TaVB4 [P6/mmm]; PBEsol; density of electronic states g(E) within roughly 0.2 eV on either side of the Fermi level: 0.384 states/eV per atom